Computed values

- surface reaction Al(CH3)2Cl(ads) + Ti(CH3)Cl3(ads) → Al(CH3)2Cl2(ads) + Ti(CH3)Cl2(ads) on Al-terminated Al3Ti(110): harmonic transition-state theory on optB88-vdW//rev-vdW-DF2 (remark: the same calculation in rev-vdW-DF2 missed its lab check on barriers; an adsorbate has partly split; further bonds break past the saddle) log10 of the forward reaction rate per site in s⁻¹ at unit coverages and 200 °C 5.0, log10 of the forward reaction rate per site in s⁻¹ at unit coverages and 300 °C 6.3, log10 of the forward reaction rate per site in s⁻¹ at unit coverages and 400 °C 7.2
- cubic diamond (C), Co_C defect, charge -1, spin 1, about C3v symmetry, nucleus: C with 3 C at 1.49 to 1.52 Å and 1 Co at 1.76 Å, 1.76 Å from the atom with the most spin, mean of 3 alike: hybrid DFT (HSE06) isotropic ¹³C hyperfine coupling constant 3.03 MHz, dipolar part of the ¹³C hyperfine interaction, (A∥ − A_iso)/2 9.36 MHz, atomic spin population (Voronoi partitioning) 0.141 electrons, s-projected spin magnetization within the atom's PAW sphere 0.003 electrons, p-orbital spin population in the atom's PAW sphere 0.080 electrons